DFT results

GFN1-xTB (tight binding) gives PbGeSi₁₄C₄ [P1] a mixing energy relative to GeSi₇C₂ and PbSi₇C₂ in the Cm structure of -3.728 meV per atom.